First-principles data

- BaCuAsS4 (space group I-4): HSE calculated width of the largest electronic gap close to E$_{F}$ 2.448 eV, calculated HOMO-LUMO gap 2.448 eV
- monoclinic K$_{2}$AgAuSeS (space group Cm, monoclinic): HISS m$_{e}$* 0.23 m0